{"compound": "Ag₂SiS₃", "space_group": "No. 14", "system": "ε_biax = +1% in the (001) plane", "method": "HSE", "calculated band gap [eV]": 2.55}
{"compound": "BaPtGe₃", "space_group": "No. 107", "method": "HSE", "calculated band gap [eV]": 0.00}
{"compound": "Al5PSb4", "space_group": "R3m", "system": "+1% biaxial strain in the (0001) plane", "method": "r²SCAN", "calculated band gap [eV]": 0.61}
{"compound": "Cr2NbWN4", "space_group": "P3m1", "system": "-0.8% biaxial strain in the (0001) plane", "method": "MN15-L", "calculated band gap [eV]": 0.00}